According to r²SCAN, S in an interstitial position in Zr₃GaC [Cmcm, orthorhombic] has a binding energy of one added S atom of 0.37 eV, a volume that one added S atom takes up of 16.9 Å³ and a change of the cell's net moment with one S atom added of 0.00 μB.
At the r²SCAN level, a MgCu₂Ga₃(001) slab [Immm, orthorhombic] shows a surface energy of 0.9 J/m2.
According to r²SCAN, NaGaTe₂ [P1, triclinic] (spin-paired calculation) has an energy of formation of -0.7 eV/atom.
At the r²SCAN level, the neutral O vacancy in NaInSi₂O₆ pyroxene (under oxygen-rich conditions) shows a defect formation energy of 5.2 eV.
According to r²SCAN, Nb₄GaGeC₂ [P-6m2, hexagonal] has an energy of formation of -0.6 eV/atom.
According to HSE06, Rb₃Br₂Cl [I4/mmm, tetragonal] has a calculated least direct gap of 5.64 eV.
According to PBEsol, Mo₃Al₂C [P4₁32, cubic] has a bulk modulus of 235 GPa. As measured, it has a bulk modulus of 221 GPa (β-Mn type, polycrystal, 298 K, Birch equation of state fit, high-pressure XRD).
According to r2SCAN+rVV10, Hf₂ON₂ [P1, triclinic] has a volume of 13 Å³/atom.
According to r²SCAN, Tb₅Pd₂Bi [I4/mcm, tetragonal] has an energy of the cheapest swap of two unlike atoms of 1.13 eV.
At the r²SCAN level, Ta12Al3C8 [P63/mcm] shows a bulk modulus of 238 GPa.
According to r²SCAN, Ni3Sn-type GdAl₃ has a shear modulus of 48 GPa and a Young's modulus of 117 GPa.
At the r²SCAN level, Ag2W2O7 [P-1] shows a net moment of 0.0 μB/atom.
According to r²SCAN, a La₂Zn₁₂Al₅(11-23) slab [R-3m, rhombohedral] has a surface energy of 1.0 J/m2.
At the the study of adsorption in HSE06+D4 (starting from r2SCAN's structures) level, a NiCdBi(111) slab [F-43m, cubic] shows an adsorption energy of H by HSE06+D4 of -0.39 eV, an adsorption energy of CO by HSE06+D4 of -1.62 eV and an adsorption energy of H less that of CO by HSE06+D4 of 1.23 eV.
At the r²SCAN level, a σ-Nb₂Al(301) slab shows a surface energy of 2.5 J/m2.
At the r2SCAN, against HSE06's band edges level, interstitial O in Mg2SeS [P-4m2] shows a defect's donor level, below the conduction-band bottom of 3.22 eV and a defect's deepest level, from the nearer band edge of 1.90 eV.
According to r²SCAN, Ta2CuGa3 [P63/mmc] has a net moment of 0.0 μB/atom.
According to r²SCAN, wolframite-type GaTaO4 [P2/c] has a volume of 11 Å³/atom.
According to RPBE, TiCu2 [Cmcm] (compare: mixture) has a volume in RPBE of 13.94 Å³ per atom, a formation energy in RPBE of -0.111 eV per atom and a largest moment on an atom in RPBE of 0.49 μB.
According to r²SCAN, LaIrO₄ [P2₁/c, monoclinic] has a largest atomic moment of 0.67 μB, a magnetisation of 0.00 T and a lead of parallel spins over the best other order of -99 meV per magnetic atom.
According to r2SCAN+rVV10, a Ta₈W(100) slab [I4/mmm, tetragonal] has a work function of 3.9 eV.
According to r2SCAN+rVV10, an AgCd₂GaSe₂S₂(31-3) slab [Cm, monoclinic] has a surface energy of 0.4 J/m2.
At the r²SCAN level, Ru₄Rh₅ [I4/mmm, tetragonal] shows a net moment of 0.0 μB/atom.
According to r2SCAN+rVV10, Ag3SbTe3 [R-3] has a density of 7.24 g/cm³, an energy above competing phases of 36 meV/atom and a cohesive energy of 2.89 eV/atom.